Simulation summary

## LiYTe2 [P3m1]
v2-sregTM results
hole mass (harmonic mean over directions): 0.391 m_e

## NbPt [Pmma]
DFT-r2SCAN results
formation energy: -0.69 eV per atom